## slab model of the monoclinic Hf0.5Zr0.5O2 (-111) surface (P21/c, free-standing, 6 cation layers), Hf and Zr in alternate planes, with 2 H2O taken up on each face, doped with 2 N for O and 1 O vacancy per 44 Å² cell, dopants in the middle layers
r2SCAN+rVV10 results
remark: not checked against measurements
mean number of cations bound to N: 4
mean bond length of N: 2.130 Å
mean Bader charge of N: -1.69 e
shortest distance from O vacancy to N: 2.24 Å
shortest distance from N to N: 3.70 Å
mean change in the bond vectors far from the dopants: 0.03 Å